Relaxed structures from a DFT study of Co on Si's site near the interface of pseudomorphic Si0.75Ge0.25 on Si(001)

They can include metastable forms and reference structures, such as a clean host or a free molecule. Learned potentials proposed many of the starting structures, and made any amorphous part.

A periodic cell (CoGe30Si209, net moment 5 μB), relaxed in r2SCAN:
240
Lattice="12.174 0 0 0 12.174 0 0 0 32.9198" pbc="T T T"
Si 7.915 0.602 0.689
Si 11.564 1.857 0.694
Si 3.039 3.035 0.713
Si 6.681 4.289 0.693
Ge 10.345 5.477 0.715
Si 1.831 6.686 0.711
Si 5.47 7.927 0.708
Ge 9.122 9.137 0.715
Ge 0.629 10.312 0.692
Si 4.269 11.567 0.716
Ge 0.012 0.03 2.089
Si 3.66 1.219 2.083
Ge 7.31 2.447 2.086
Si 10.97 3.638 2.107
Si 2.409 4.855 2.066
Si 6.106 6.112 2.06
Si 9.75 7.312 2.12
Si 1.23 8.484 2.109
Si 4.856 9.742 2.088
Si 8.472 10.982 2.088
Ge 4.252 5.499 3.445
Si 7.914 6.713 3.441
Si 1.865 0.611 3.468
Si 5.471 1.801 3.464
Si 9.165 3.034 3.477
Si 0.607 4.277 3.463
Si 11.582 7.895 3.476
Si 3.041 9.137 3.468
Si 6.671 10.356 3.461
Ge 10.308 11.57 3.496
Si 6.088 0.007 4.842
Si 3.613 7.324 4.847
Si 7.293 8.523 4.793
Si 10.971 9.712 4.827
Si 2.464 10.976 4.827
Si 9.722 1.249 4.892
Ge 1.213 2.437 4.871
Ge 4.871 3.63 4.883
Ge 8.533 4.882 4.857
Si 0.007 6.082 4.86
Si 7.891 0.646 6.222
Si 1.827 6.685 6.232
Ge 5.484 7.886 6.212
Ge 9.136 9.086 6.203
Ge 0.619 10.364 6.223
Si 4.261 11.616 6.204
Si 11.539 1.824 6.268
Si 3.032 3.05 6.288
Si 6.711 4.255 6.268
Si 10.386 5.467 6.253
Si 12.17 0.024 7.642
Si 3.655 1.225 7.625
Si 7.305 2.441 7.626
Si 10.963 3.651 7.637
Si 2.431 4.881 7.631
Si 6.082 6.057 7.633
Si 9.72 7.256 7.617
Si 1.209 8.504 7.59
Ge 4.879 9.79 7.605
Ge 8.539 10.985 7.615
Si 1.831 0.621 8.987
Si 5.477 1.856 8.986
Si 9.135 3.029 8.994
Si 0.614 4.266 9.004
Si 4.265 5.445 8.997
Si 7.912 6.651 8.98
Ge 11.553 7.917 9.002
Ge 3.012 9.141 9.011
Si 6.716 10.362 9.001
Si 10.379 11.575 9.033
Ge 6.11 0.028 10.383
Si 9.729 1.216 10.377
Si 1.251 2.445 10.353
Si 4.867 3.644 10.39
Si 8.493 4.84 10.352
Si 0.024 6.083 10.384
Ge 3.661 7.271 10.42
Ge 7.313 8.512 10.372
Si 10.953 9.761 10.42
Si 2.379 10.987 10.382
Si 6.694 4.271 11.749
Ge 10.323 5.507 11.74
Si 7.947 0.632 11.796
Ge 11.595 1.8 11.751
Si 3.031 3.061 11.754
Si 1.808 6.654 11.794
Si 5.517 7.857 11.799
Si 9.137 9.154 11.786
Si 0.615 10.333 11.781
Ge 4.225 11.575 11.78
Si 3.61 1.254 13.148
Si 7.307 2.464 13.127
Si 2.497 4.875 13.149
Si 1.252 8.511 13.13
Ge 10.964 3.665 13.189
Si 6.056 6.043 13.161
Si 9.69 7.332 13.153
Ge 4.875 9.695 13.184
Si 8.521 10.97 13.157
Si 0.01 12.135 13.167
Si 1.835 0.573 14.522
Ge 5.463 1.865 14.54
Si 9.088 3.073 14.536
Si 0.686 4.268 14.508
Co 4.265 5.479 14.513
Si 7.877 6.689 14.518
Ge 11.56 7.936 14.51
Si 10.354 11.552 14.52
Si 3.035 9.066 14.571
Si 6.727 10.354 14.555
Ge 9.714 1.223 15.907
Ge 1.239 2.427 15.915
Si 4.849 3.74 15.918
Si 8.498 4.888 15.909
Ge 0.032 6.068 15.929
Si 3.678 7.235 15.906
Si 7.299 8.512 15.904
Si 10.944 9.765 15.922
Si 2.435 10.929 15.892
Si 6.074 12.161 15.914
Si 7.876 0.595 17.299
Si 11.564 1.829 17.303
Si 3.092 3.048 17.302
Si 6.686 4.26 17.28
Si 10.326 5.462 17.279
Si 1.874 6.712 17.308
Si 5.467 7.92 17.27
Si 9.123 9.123 17.27
Si 0.612 10.351 17.272
Si 4.252 11.552 17.271
Si 3.652 1.206 18.646
Si 7.299 2.441 18.648
Si 6.087 6.096 18.634
Si 9.738 7.302 18.636
Si 1.214 8.527 18.648
Si 4.871 9.738 18.644
Si 8.51 10.946 18.644
Si 12.172 12.17 18.644
Si 10.945 3.653 18.652
Si 2.439 4.867 18.652
Si 1.827 0.603 20.007
Si 5.479 1.821 20.008
Si 9.128 3.033 20.013
Si 0.608 4.262 20.004
Si 4.268 5.48 20.005
Si 7.911 6.697 20
Si 11.562 7.913 20.002
Si 3.044 9.134 20.004
Si 6.69 10.347 20.012
Si 10.344 11.558 20
Si 6.089 0.002 21.372
Si 9.738 1.21 21.369
Si 1.213 2.433 21.363
Si 4.868 3.652 21.365
Si 8.518 4.87 21.363
Si 12.17 6.088 21.364
Si 3.649 7.306 21.364
Si 7.301 8.52 21.368
Si 10.949 9.736 21.367
Si 2.432 10.955 21.37
Si 7.915 0.606 22.733
Si 11.566 1.822 22.728
Si 3.041 3.044 22.724
Si 6.696 4.259 22.726
Si 10.346 5.476 22.724
Si 1.824 6.696 22.724
Si 5.475 7.912 22.726
Si 9.126 9.129 22.73
Si 0.605 10.345 22.727
Si 4.261 11.566 22.728
Si 3.649 1.22 24.086
Si 7.305 2.435 24.089
Si 10.954 3.651 24.086
Si 2.43 4.87 24.085
Si 6.083 6.086 24.087
Si 9.736 7.302 24.088
Si 1.212 8.521 24.088
Si 4.867 9.74 24.087
Si 8.519 10.955 24.094
Si 12.172 12.172 24.09
Si 1.825 0.61 25.449
Si 5.477 1.826 25.447
Si 0.607 4.262 25.448
Si 4.258 5.477 25.446
Si 7.912 6.693 25.448
Si 11.562 7.911 25.45
Si 3.041 9.132 25.446
Si 9.131 3.042 25.45
Si 6.693 10.346 25.451
Si 10.347 11.565 25.453
Si 6.082 0.001 26.81
Si 9.737 1.219 26.814
Si 1.215 2.438 26.81
Si 4.867 3.652 26.807
Si 8.518 4.867 26.811
Si 12.17 6.087 26.811
Si 3.649 7.306 26.805
Si 7.303 8.52 26.809
Si 10.955 9.739 26.812
Si 2.433 10.959 26.808
Si 7.908 0.609 28.171
Si 11.566 1.83 28.174
Si 3.045 3.046 28.17
Si 6.691 4.258 28.171
Si 10.344 5.475 28.172
Si 1.826 6.699 28.168
Si 5.477 7.91 28.164
Si 9.129 9.132 28.172
Si 0.61 10.35 28.169
Si 4.258 11.567 28.172
Si 0.003 0.003 29.53
Si 3.65 1.223 29.535
Si 7.297 2.433 29.534
Si 10.955 3.655 29.54
Si 2.435 4.875 29.529
Si 6.077 6.085 29.528
Si 9.732 7.303 29.528
Si 1.22 8.526 29.53
Si 4.871 9.737 29.524
Si 8.519 10.961 29.533
Si 1.827 0.612 30.895
Si 5.474 1.829 30.903
Si 9.124 3.041 30.894
Si 0.616 4.266 30.893
Si 4.256 5.481 30.899
Si 7.902 6.698 30.885
Si 11.564 7.91 30.88
Si 3.053 9.127 30.89
Si 6.691 10.351 30.89
Si 10.351 11.575 30.887
Si 8.494 4.869 32.24
Si 0.019 6.1 32.247
Si 7.274 8.518 32.244
Si 10.952 9.738 32.223
Si 2.471 10.963 32.242
Si 6.085 0 32.26
Si 9.741 1.221 32.261
Si 1.22 2.441 32.257
Si 4.857 3.657 32.266
Si 3.649 7.307 32.268

A periodic cell (CoGe30Si209, charge -1, net moment 4 μB), relaxed in r2SCAN:
240
Lattice="12.174 0 0 0 12.174 0 0 0 32.9198" pbc="T T T"
Si 7.915 0.599 0.693
Si 11.564 1.853 0.697
Si 3.038 3.032 0.715
Si 6.68 4.287 0.694
Ge 10.344 5.475 0.718
Si 1.83 6.684 0.713
Si 5.47 7.925 0.711
Ge 9.122 9.135 0.718
Ge 0.629 10.309 0.696
Si 4.269 11.565 0.719
Ge 0.013 0.026 2.093
Si 3.66 1.215 2.086
Ge 7.31 2.443 2.089
Si 10.969 3.634 2.11
Si 2.408 4.851 2.067
Si 6.106 6.108 2.061
Si 9.75 7.309 2.124
Si 1.231 8.48 2.113
Si 4.857 9.738 2.092
Si 8.473 10.979 2.093
Ge 4.25 5.496 3.446
Si 7.911 6.71 3.444
Si 1.864 0.609 3.473
Si 5.47 1.798 3.468
Si 9.163 3.031 3.481
Si 0.604 4.274 3.466
Si 11.581 7.893 3.48
Si 3.041 9.135 3.473
Si 6.671 10.353 3.467
Ge 10.307 11.567 3.503
Si 6.088 0.003 4.847
Si 3.613 7.319 4.85
Si 7.295 8.517 4.798
Si 10.973 9.707 4.835
Si 2.466 10.973 4.832
Si 9.722 1.246 4.898
Ge 1.212 2.434 4.875
Ge 4.87 3.626 4.885
Ge 8.533 4.878 4.861
Si 0.006 6.077 4.863
Si 7.889 0.644 6.228
Si 1.823 6.681 6.233
Ge 5.481 7.885 6.215
Ge 9.134 9.081 6.21
Ge 0.619 10.362 6.229
Si 4.261 11.614 6.21
Si 11.537 1.825 6.276
Si 3.031 3.049 6.292
Si 6.708 4.254 6.271
Si 10.383 5.465 6.259
Si -0.001 0.023 7.646
Si 3.657 1.224 7.628
Si 7.303 2.439 7.629
Si 10.962 3.65 7.645
Si 2.431 4.877 7.634
Si 6.08 6.053 7.636
Si 9.722 7.249 7.627
Si 1.211 8.497 7.594
Ge 4.881 9.785 7.61
Ge 8.54 10.98 7.618
Si 1.832 0.623 8.993
Si 5.475 1.859 8.992
Si 9.128 3.032 9.002
Si 0.615 4.265 9.012
Si 4.262 5.446 9.001
Si 7.905 6.651 8.986
Ge 11.555 7.912 9.01
Ge 3.009 9.135 9.014
Si 6.713 10.361 9.005
Si 10.377 11.575 9.03
Ge 6.114 0.028 10.384
Si 9.73 1.213 10.375
Si 1.254 2.444 10.362
Si 4.863 3.646 10.398
Si 8.485 4.841 10.364
Si 0.032 6.077 10.397
Ge 3.665 7.266 10.427
Ge 7.312 8.511 10.38
Si 10.956 9.76 10.417
Si 2.381 10.983 10.381
Ge 10.321 5.507 11.742
Si 7.947 0.632 11.795
Ge 11.589 1.799 11.75
Si 3.031 3.063 11.768
Si 6.681 4.27 11.768
Si 1.82 6.655 11.813
Si 5.515 7.857 11.809
Si 9.139 9.158 11.782
Si 0.612 10.336 11.778
Ge 4.222 11.576 11.775
Si 3.613 1.247 13.149
Si 7.303 2.455 13.132
Si 9.704 7.338 13.149
Si 1.258 8.521 13.132
Ge 10.949 3.657 13.186
Si 2.49 4.867 13.179
Si 6.06 6.049 13.187
Ge 4.878 9.701 13.184
Si 8.527 10.97 13.155
Si 0.012 12.135 13.165
Si 1.827 0.585 14.52
Ge 5.465 1.84 14.543
Si 9.079 3.072 14.537
Si 0.659 4.263 14.503
Co 4.265 5.487 14.523
Si 7.897 6.698 14.51
Ge 11.566 7.946 14.508
Si 10.353 11.556 14.518
Si 3.03 9.097 14.571
Si 6.73 10.349 14.55
Ge 9.715 1.223 15.907
Ge 1.231 2.432 15.915
Si 4.846 3.727 15.884
Si 8.502 4.892 15.902
Ge 0.027 6.068 15.922
Si 3.675 7.257 15.877
Si 7.308 8.511 15.899
Si 10.947 9.769 15.92
Si 2.432 10.949 15.893
Si 6.083 12.147 15.915
Si 7.875 0.596 17.298
Si 11.559 1.831 17.304
Si 3.093 3.05 17.287
Si 6.676 4.273 17.258
Si 10.325 5.466 17.279
Si 1.878 6.706 17.288
Si 5.465 7.923 17.255
Si 9.124 9.128 17.269
Si 0.61 10.357 17.27
Si 4.251 11.555 17.268
Si 3.655 1.21 18.639
Si 7.294 2.449 18.633
Si 2.446 4.868 18.642
Si 6.083 6.1 18.624
Si 9.738 7.304 18.634
Si 1.221 8.526 18.634
Si 4.872 9.739 18.635
Si 8.513 10.948 18.644
Si 12.173 12.173 18.646
Si 10.947 3.656 18.651
Si 1.828 0.607 20.002
Si 5.478 1.828 20
Si 9.121 3.04 20.004
Si 0.612 4.266 19.997
Si 4.268 5.483 20.001
Si 7.907 6.7 19.993
Si 11.566 7.915 19.994
Si 3.044 9.135 19.997
Si 6.689 10.349 20.007
Si 10.343 11.561 20.001
Si 6.09 0.005 21.365
Si 9.736 1.215 21.363
Si 1.216 2.437 21.359
Si 4.87 3.655 21.362
Si 8.517 4.873 21.358
Si 0 6.09 21.359
Si 3.651 7.307 21.36
Si 7.3 8.521 21.363
Si 10.953 9.736 21.362
Si 2.435 10.956 21.364
Si 7.914 0.609 22.728
Si 11.565 1.827 22.721
Si 3.042 3.047 22.721
Si 6.695 4.262 22.724
Si 10.346 5.48 22.719
Si 1.825 6.699 22.722
Si 5.475 7.914 22.724
Si 9.127 9.13 22.725
Si 0.606 10.347 22.723
Si 4.261 11.569 22.723
Si 12.172 0.001 24.084
Si 3.65 1.221 24.083
Si 7.305 2.436 24.086
Si 10.955 3.654 24.082
Si 2.432 4.872 24.083
Si 6.085 6.088 24.085
Si 9.738 7.303 24.084
Si 1.215 8.523 24.086
Si 4.869 9.742 24.084
Si 8.521 10.956 24.089
Si 1.825 0.612 25.445
Si 5.477 1.827 25.445
Si 9.131 3.043 25.447
Si 0.607 4.263 25.445
Si 4.259 5.479 25.445
Si 7.913 6.694 25.446
Si 11.563 7.913 25.447
Si 3.042 9.134 25.444
Si 6.694 10.348 25.448
Si 10.348 11.567 25.449
Si 6.084 0.001 26.808
Si 9.739 1.219 26.812
Si 1.216 2.438 26.808
Si 4.868 3.652 26.806
Si 8.519 4.867 26.809
Si 12.171 6.088 26.81
Si 3.651 7.306 26.803
Si 7.305 8.521 26.807
Si 10.956 9.74 26.809
Si 2.434 10.96 26.806
Si 7.909 0.609 28.169
Si 11.566 1.83 28.173
Si 3.044 3.046 28.169
Si 6.691 4.258 28.17
Si 10.344 5.475 28.17
Si 1.826 6.699 28.167
Si 5.478 7.91 28.163
Si 9.13 9.133 28.171
Si 0.61 10.35 28.168
Si 4.258 11.567 28.171
Si 0.004 0.002 29.53
Si 3.651 1.221 29.534
Si 7.298 2.432 29.534
Si 10.956 3.654 29.54
Si 2.436 4.874 29.529
Si 6.079 6.084 29.529
Si 9.733 7.301 29.527
Si 1.221 8.525 29.53
Si 4.872 9.736 29.523
Si 8.52 10.96 29.533
Si 1.827 0.61 30.896
Si 5.474 1.827 30.904
Si 9.124 3.04 30.895
Si 0.616 4.265 30.894
Si 4.256 5.48 30.9
Si 7.902 6.696 30.886
Si 11.564 7.909 30.88
Si 3.053 9.126 30.891
Si 6.691 10.349 30.89
Si 10.351 11.573 30.888
Si 8.495 4.867 32.242
Si 0.019 6.098 32.249
Si 7.276 8.515 32.246
Si 10.953 9.736 32.225
Si 2.472 10.96 32.244
Si 9.742 1.218 32.263
Si 1.22 2.438 32.258
Si 4.857 3.654 32.267
Si 3.65 7.305 32.27
Si 6.086 12.171 32.262

A periodic cell (CoGe30Si209, charge -2, net moment 3 μB), relaxed in r2SCAN:
240
Lattice="12.174 0 0 0 12.174 0 0 0 32.9198" pbc="T T T"
Si 7.914 0.6 0.693
Si 11.564 1.854 0.698
Si 3.038 3.033 0.716
Si 6.68 4.287 0.696
Ge 10.344 5.476 0.719
Si 1.83 6.685 0.714
Si 5.469 7.926 0.712
Ge 9.121 9.135 0.719
Ge 0.628 10.31 0.697
Si 4.269 11.565 0.718
Ge 0.013 0.026 2.095
Si 3.66 1.216 2.086
Ge 7.31 2.444 2.09
Si 10.97 3.634 2.111
Si 2.408 4.851 2.069
Si 6.105 6.108 2.063
Si 9.749 7.308 2.126
Si 1.23 8.48 2.115
Si 4.856 9.739 2.093
Si 8.473 10.979 2.095
Si 7.91 6.711 3.447
Si 1.865 0.609 3.474
Si 5.469 1.798 3.47
Si 9.164 3.033 3.483
Si 0.604 4.275 3.469
Ge 4.249 5.497 3.45
Si 11.58 7.893 3.482
Si 3.04 9.135 3.475
Si 6.669 10.354 3.468
Ge 10.306 11.568 3.505
Si 6.088 0.004 4.849
Si 7.292 8.518 4.8
Si 10.971 9.707 4.837
Si 2.465 10.974 4.834
Si 9.722 1.247 4.899
Ge 1.213 2.433 4.877
Ge 4.87 3.626 4.889
Ge 8.532 4.879 4.864
Si 0.006 6.078 4.866
Si 3.613 7.32 4.854
Si 7.889 0.645 6.23
Si 1.823 6.682 6.238
Ge 5.48 7.886 6.221
Ge 9.131 9.083 6.211
Ge 0.618 10.362 6.231
Si 4.261 11.614 6.213
Si 11.538 1.824 6.277
Si 3.03 3.05 6.297
Si 6.707 4.255 6.277
Si 10.383 5.466 6.262
Si -0.001 0.023 7.649
Si 3.657 1.224 7.633
Si 7.302 2.439 7.634
Si 10.963 3.648 7.645
Si 2.431 4.878 7.64
Si 6.078 6.053 7.642
Si 9.717 7.252 7.626
Si 1.21 8.499 7.599
Ge 4.879 9.787 7.617
Ge 8.538 10.982 7.622
Si 1.829 0.625 8.998
Si 5.473 1.861 8.999
Si 9.131 3.032 9.002
Si 0.612 4.266 9.015
Si 4.261 5.446 9.01
Si 7.905 6.65 8.99
Ge 11.55 7.913 9.009
Ge 3.009 9.133 9.023
Si 6.714 10.36 9.011
Si 10.376 11.575 9.035
Ge 6.111 0.027 10.39
Si 9.73 1.214 10.38
Si 1.26 2.448 10.368
Si 4.864 3.647 10.408
Si 8.483 4.836 10.364
Si 0.029 6.082 10.396
Ge 3.662 7.265 10.44
Ge 7.304 8.507 10.386
Si 10.955 9.76 10.422
Si 2.383 10.985 10.386
Ge 10.32 5.507 11.741
Si 7.945 0.635 11.8
Ge 11.59 1.805 11.754
Si 3.026 3.081 11.78
Si 6.685 4.286 11.772
Si 1.811 6.64 11.815
Si 5.518 7.838 11.824
Si 9.137 9.152 11.785
Si 0.613 10.334 11.783
Ge 4.221 11.576 11.787
Si 7.295 2.46 13.132
Si 1.265 8.516 13.131
Si 3.616 1.258 13.152
Ge 10.952 3.663 13.195
Si 2.533 4.893 13.204
Si 6.016 6.027 13.218
Si 9.7 7.332 13.156
Ge 4.875 9.691 13.188
Si 8.525 10.967 13.156
Si 0.014 12.138 13.166
Si 1.83 0.589 14.521
Si 9.074 3.074 14.534
Si 0.676 4.276 14.489
Co 4.265 5.479 14.525
Si 7.883 6.687 14.499
Ge 11.569 7.942 14.505
Si 10.353 11.555 14.517
Ge 5.46 1.858 14.557
Si 3.033 9.079 14.583
Si 6.728 10.344 14.553
Si 3.686 7.209 15.848
Ge 9.715 1.225 15.904
Ge 1.239 2.445 15.91
Si 4.841 3.774 15.864
Si 8.495 4.892 15.904
Ge 0.036 6.067 15.924
Si 7.303 8.499 15.896
Si 10.948 9.766 15.918
Si 2.433 10.945 15.886
Si 6.082 12.15 15.908
Si 5.45 7.914 17.242
Si 7.874 0.594 17.295
Si 11.565 1.834 17.296
Si 3.109 3.057 17.277
Si 6.67 4.256 17.258
Si 10.326 5.465 17.27
Si 1.89 6.721 17.283
Si 9.121 9.124 17.262
Si 0.611 10.358 17.268
Si 4.252 11.554 17.265
Si 0 0.001 18.641
Si 3.654 1.215 18.631
Si 7.301 2.447 18.635
Si 10.948 3.657 18.647
Si 2.445 4.871 18.632
Si 6.085 6.096 18.614
Si 9.738 7.302 18.63
Si 1.217 8.525 18.634
Si 4.874 9.732 18.628
Si 8.513 10.945 18.64
Si 1.831 0.607 19.998
Si 5.479 1.825 19.996
Si 9.126 3.036 20.005
Si 0.615 4.267 19.991
Si 4.268 5.483 19.992
Si 7.904 6.698 19.986
Si 11.563 7.917 19.993
Si 3.044 9.136 19.993
Si 6.687 10.348 20.002
Si 10.344 11.561 19.996
Si 6.091 0.005 21.362
Si 9.741 1.213 21.364
Si 1.217 2.437 21.354
Si 4.87 3.655 21.355
Si 8.518 4.873 21.353
Si 0 6.09 21.355
Si 3.652 7.306 21.354
Si 7.301 8.52 21.359
Si 10.951 9.737 21.361
Si 2.435 10.955 21.361
Si 7.915 0.608 22.726
Si 11.569 1.824 22.72
Si 3.043 3.047 22.716
Si 6.696 4.261 22.719
Si 10.346 5.479 22.715
Si 1.826 6.699 22.717
Si 5.475 7.914 22.719
Si 9.125 9.131 22.723
Si 0.607 10.346 22.721
Si 4.262 11.568 22.72
Si 0.001 -0.001 24.084
Si 3.651 1.221 24.08
Si 7.306 2.437 24.083
Si 10.956 3.653 24.08
Si 2.433 4.871 24.079
Si 6.085 6.087 24.081
Si 9.738 7.303 24.081
Si 1.215 8.521 24.083
Si 4.869 9.741 24.081
Si 8.52 10.957 24.088
Si 1.827 0.611 25.444
Si 5.478 1.827 25.442
Si 9.131 3.043 25.445
Si 0.608 4.263 25.442
Si 4.259 5.478 25.441
Si 7.913 6.694 25.443
Si 11.563 7.912 25.445
Si 3.042 9.133 25.441
Si 6.693 10.348 25.447
Si 10.348 11.567 25.447
Si 6.084 0.001 26.806
Si 9.739 1.219 26.81
Si 1.217 2.438 26.806
Si 4.869 3.652 26.803
Si 8.52 4.867 26.807
Si 12.171 6.087 26.808
Si 3.651 7.306 26.801
Si 7.305 8.52 26.805
Si 10.957 9.74 26.808
Si 2.436 10.959 26.805
Si 7.909 0.609 28.168
Si 11.567 1.83 28.172
Si 3.045 3.046 28.167
Si 6.692 4.258 28.169
Si 10.345 5.475 28.169
Si 1.827 6.699 28.166
Si 5.478 7.91 28.162
Si 9.13 9.132 28.169
Si 0.611 10.35 28.166
Si 4.258 11.567 28.17
Si 0.004 0.002 29.529
Si 3.652 1.222 29.534
Si 7.298 2.432 29.534
Si 10.956 3.654 29.539
Si 2.436 4.874 29.528
Si 6.079 6.084 29.528
Si 9.733 7.301 29.527
Si 1.221 8.525 29.529
Si 4.872 9.735 29.523
Si 8.521 10.96 29.532
Si 1.827 0.61 30.896
Si 5.474 1.827 30.903
Si 9.124 3.04 30.895
Si 0.616 4.265 30.894
Si 4.256 5.48 30.9
Si 7.902 6.696 30.886
Si 11.564 7.909 30.88
Si 3.053 9.126 30.891
Si 6.691 10.349 30.89
Si 10.351 11.573 30.888
Si 8.495 4.867 32.242
Si 0.019 6.098 32.249
Si 7.276 8.515 32.247
Si 10.953 9.736 32.225
Si 2.472 10.961 32.244
Si 9.742 1.218 32.263
Si 1.22 2.438 32.259
Si 4.857 3.654 32.267
Si 3.65 7.305 32.27
Si 6.087 12.171 32.262
